Computed values

When Ca2PdAuAs2 (space group P-6m2) is calculated with r2SCAN, the interband ε2 (3 eV) is 9.1 and the interband ε2 (5 eV) is 7.8.
When La4Mg3Ag (space group P4/mmm) is calculated with r2SCAN, the volume is 30 Å³ per atom.
We ran r2SCAN on La2Pd5Zn2 (space group P4/mmm) and found that its absorption of a small sphere in water (400 to 700 nm) is 17 μm²/μm³ and its absorption of a small sphere in water (700 to 1350 nm) is 6.4 μm²/μm³.
We ran r²SCAN+rVV10 on plutonium oxychloride (space group R-3m) and found that its electron mass (in the ab plane) is 6.5 m_e.